Calculated properties

Formula; Symmetry; Case; Theory; Result
BaSr₃Ni₂H₈; Amm2; -; PET-OMat-S (machine-learned potential); volume per atom 15.3 A^3/atom
InAlBSb₃; Imm2; -; r2SCAN; "a 4.182 Å; lattice constant b 4.200 Å; cell length c 18.56 Å; density 5.274 g/cc; mean nearest-neighbor separation 2.550 Å; minimum distance between any two atoms 2.422 Å"
ZrS₂I₂; P1̄; neutral S vacancy (site 1 of 2), 30 atoms per supercell; HSE03; "calculated largest energy gap near the Fermi level 1.873 eV; calculated gap between the highest occupied and lowest unoccupied levels 1.873 eV"
In₃P₂As (100); C2; d_slab = 12.6 Å; r2SCAN; surface energy 0.67 J m⁻²